Calculated properties

## bare β-Si3N4(0001), surface Si atom (bonded to 3 N, and to F of the adsorbate; 0.2 Å below the adsorbate-free surface's top heavy atom; Si-N 1.68 to 1.77 Å, Si-adsorbate F 1.57 Å; one of 3 alike) beside reacted octafluorocyclobutane (split into C4F5 (on N and Si) and 3 × F (on Si)), coverage 0.67 per nm²
HSE06 ΔSCF on r2SCAN+rVV10 geometries results
remark: its lab check passed, but had no case like this; the surface is metastable, as it has a lower form; other products may be lower
core-level Si 2p3/2 binding energy (from the vacuum level of the adsorbate-free surface, calibrated to one measured line): 107.29 eV
core-level Si 2p3/2 binding-energy shift (relative to the substrate's own line): 0.48 eV